Calculated properties

transition-state theory on PBEsol predicts that a single Cu adatom at an A-type step on Cu(111) with W in every other edge site (remark: the same calculation in r2SCAN+rVV10 missed its lab check on barriers; the added element's arrangement is assumed) has a rate per path of hopping on the terrace (25 °C) of 3.8e+10 s⁻¹ and a rate per path of hopping on the terrace (100 °C) of 8.6e+10 s⁻¹.